Simulation summary

Au4CdHgBr8 in #38 by DFT-PBEsol (remark: doubtful: it relaxed to a cell whose proportions differ from the given one's by over 8%) -> volume 30.0 Å³/atom
Ru3CuZn4 in Cmcm by DFT-PBEsol -> volume 13.0 Å³/atom